1. surface of amorphous HfO2, initially bare, with 5.0 HBr per nm² added, recoil ejection of H2O from the surface, kick along the outward normal to the group H2O as a whole, which has 1 O-Hf bond to the surface and whose O lies 3.60 Å below the highest atom, 1.19 nm² cell at 0 K, one trajectory after a recoil of 4.162 eV: r2SCAN molecular dynamics (remark: may be off, as the trajectory didn't conserve energy well; a learned potential made the glass) potential energy gain after 146.87 fs 2.41 eV, potential energy gain after 177.6 fs 3.11 eV, potential energy gain after 207.6 fs 3.32 eV, potential energy gain after 236.1 fs 3.02 eV